Simulation summary

We ran HISS on nitrogen substituting for oxygen near the interface of amorphous HfO2 on amorphous In2O3 (5.5 Å into the a-In2O3 from interface 1) (remark: one site in one model; shallow levels aren't counted; includes a wider rearrangement of the stack; a more oxidized form may be more stable) and found that its charge state stable throughout the band gap of amorphous In2O3 is 5 e.